First-principles data

- Al20V2Ce (Fd-3m, cubic): r²SCAN modulus of elasticity in shear 72.5 GPa, Young modulus 176 GPa, Poisson ratio (ν) 0.21, calculated density 3.46 g/cm³, bulk modulus 102 GPa, universal anisotropy 0.06